Simulation summary

Q: What does r2SCAN+D3(BJ) give for InGaSe2 (P3m1) (+3% shear strain between [11-20] and [0001])?
A: The E(ε) − E(0) is 0.668 meV per atom and the shearing stress is 0.257 GPa.

Task: estimate the OFR2 result for ZnGa2SiAs4 (I-42m) (+2% biaxial strain parallel to (100), zero out-of-plane strain).
Answer: E(ε) − E(0) 8.446 meV per atom and mean biaxial stress (tension positive) 3.247 GPa

Task: estimate the PET-MAD-S 1.6 (machine-learned potential) result for BaCaIn2Al2Te8 (P422) (-3% biaxial strain in the (001) plane).
Answer: E(ε) − E(0) 10.95 meV per atom and mean biaxial stress (tension positive) -1.726 GPa

Task: estimate the PBEsol result for β-Ga2Se3 ((001) biaxial strain, ε = +0.8%).
Answer: E(ε) − E(0) 0.724 meV per atom and mean biaxial stress (tension positive) 0.582 GPa

Q: What does PBEsol give for lithium thallium gallium telluride (Li2TlGaTe4) (I-4) (-1% uniaxial strain parallel to [001])?
A: The E(ε) − E(0) is 0.183 meV per atom and the tension-positive uniaxial stress is -0.184 GPa.

Q: What does PET-OMAD-S (machine-learned potential) give for magnesium hafnium nitride (MgHf3N4) (Pm-3m) (under +2.4% shear between [001] and [110])?
A: The E(ε) − E(0) is 3.160 meV per atom and the shearing stress is 3.833 GPa.

Q: What does r2SCAN give for GaAlB3N5 (R3m) ((0001) biaxial strain, ε = -0.75%)?
A: The E(ε) − E(0) is 1.799 meV per atom and the mean biaxial stress (tension positive) is -4.969 GPa.

Q: What does rev-vdW-DF2 give for AlSiTe (R-3m) (+3% shear strain between [1-100] and [0001])?
A: The E(ε) − E(0) is 1.076 meV per atom and the shearing stress is 0.439 GPa.

Task: estimate the r2SCAN result for sodium gallium arsenide (NaGaAs) (C2/m) (under +3.38% shear between [001] and [010]).
Answer: E(ε) − E(0) 1.122 meV per atom and shearing stress 0.457 GPa

Task: estimate the CHGNet 0.3.0 (machine-learned potential) result for rock salt InP ((110) biaxial strain, ε = +1%).
Answer: E(ε) − E(0) 1.403 meV per atom and mean biaxial stress (tension positive) 1.078 GPa

Q: What does HSE06 give for In5As4Sb (R3m) (-1.5% uniaxial strain parallel to [11-20])?
A: The E(ε) − E(0) is 1.520 meV per atom and the tension-positive uniaxial stress is -1.137 GPa.

Q: What does EAM (force field) give for Ni7Al intermetallic (I4/mmm) ((100) biaxial strain, ε = -1.5%)?
A: The E(ε) − E(0) is 2.656 meV per atom and the mean biaxial stress (tension positive) is -2.582 GPa.

Task: estimate the r2SCAN result for β-TeO3 ((10-10) biaxial strain, ε = -1.6%).
Answer: E(ε) − E(0) 5.793 meV per atom and mean biaxial stress (tension positive) -5.089 GPa

Task: estimate the LDA+U result for infinite-layer LaNiO2 ((001) biaxial strain, ε = -2.4%) (remark: doubtful).
Answer: E(ε) − E(0) 19.05 meV per atom and mean biaxial stress (tension positive) -10.43 GPa

Task: estimate the PET-OMat-S (machine-learned potential) result for NaMg2AlS4 (I-42m) (+2.4% biaxial strain in the (100) plane).
Answer: E(ε) − E(0) 4.570 meV per atom and mean biaxial stress (tension positive) 1.291 GPa

Task: estimate the WC result for CsInW2O8 (P-3m1) (-3% biaxial strain in the (10-10) plane).
Answer: E(ε) − E(0) 5.497 meV per atom and mean biaxial stress (tension positive) -1.498 GPa

Q: What does rMS-RPBEl give for BeZnSeTe (Pmm2) (+1.5% uniaxial deformation along [001], cell otherwise fixed)?
A: The E(ε) − E(0) is 1.578 meV per atom and the tension-positive uniaxial stress is 1.408 GPa.

Q: What does SCAN give for 2H-SiC (P63mc) (+1.6% uniaxial strain parallel to [1-100])?
A: The E(ε) − E(0) is 4.108 meV per atom and the tension-positive uniaxial stress is 8.018 GPa.

Task: estimate the GFN1-xTB (tight binding) result for GaAl2As3 (P3m1) (+2.4% biaxial strain in the (11-20) plane, other dimensions held).
Answer: E(ε) − E(0) 11.14 meV per atom and mean biaxial stress (tension positive) 3.087 GPa

Q: What does PET-OMat-S (machine-learned potential) give for anatase (TiO2) ((001) biaxial strain, ε = -0.8%)?
A: The E(ε) − E(0) is 1.324 meV per atom and the mean biaxial stress (tension positive) is -2.207 GPa.

Q: What does PET-MAD-S 1.6 (machine-learned potential) give for magnesium cadmium sulfide (MgCd2S3) (P-3m1) ((0001) biaxial strain, ε = +1.5%)?
A: The E(ε) − E(0) is 3.854 meV per atom and the mean biaxial stress (tension positive) is 2.086 GPa.

Task: estimate the rVV10 result for CaAl2S4 (R-3m) (+1.5% shear strain between [1-100] and [0001]).
Answer: E(ε) − E(0) 0.223 meV per atom and shearing stress 0.214 GPa

Task: estimate the PBEsol result for Ag2ZnSiSSe3 (Cm) (-2.4% biaxial strain in the (100) plane, other dimensions held).
Answer: E(ε) − E(0) 12.22 meV per atom and mean biaxial stress (tension positive) -3.648 GPa

Task: estimate the PBEsol result for TaP (I41md) (-3.6% uniaxial strain along [001], other dimensions held).
Answer: E(ε) − E(0) 20.77 meV per atom and tension-positive uniaxial stress -12.38 GPa